First-principles data

MnP-type ZrTe (space group Pnma); r2SCAN+rVV10; particle elongation (Gibbs–Wulff construction): 1.08; equilibrium crystal shape (ECS) flatness: 1.012; surface area fraction of the dominant form on the equilibrium crystal shape: 46 %; weighted surface energy of the Wulff shape: 1.02 J/m²; energy of formation of a 5 nm nanocrystal: -0.837 eV/atom; sphericity of the Wulff shape: 0.92